Simulation summary

Crystal  Space group  Case  Method  Remark  Result
Ti3CoNi2Si3  P3m1  -  PBEsol  -  volume 14.2 Å³ per atom
Mn3Fe7Pt2Pd2  P4mm  -  PBEsol  not the ground state; doubtful  density of states within about 0.4 eV of the Fermi level 1.099 states/eV per atom; spin polarisation near the Fermi level -2.58 %
C2H4P4  Cc  -  MGGAC  -  calculated smallest direct gap 2.840 eV
C18H10Cl2O2S2  P-1  under 2 GPa pressure  r2SCAN+D3(BJ)  doubtful  hole mass (harmonic mean over directions) 3.631 m_e